First-principles data

crystal & case & theory & remark & Bader charge of the reacting O atom at the transition state [e] & Bader charge of the reacting Si atom at the transition state [e] \\
\hline
amorphous SiO2 with 4.1 OH per nm² & etch step (*O)3SiF + H2(g) → (*O)2SiHF + *OH (H2 breaking the Si-O back bond), at the Si that starts bonded to F at 1.58, O at 1.60, O at 1.61 and O at 1.63 Å, whose 1.63 Å bond breaks, 1.45 nm² cell & r2SCAN+rVV10 & one patch of a glass that a learned potential made; one site of one small amorphous model; the reference surface relaxed to a lower form; the surface is metastable, as it has a lower form; charges from the smooth valence density & -1.50 & 3.20 \\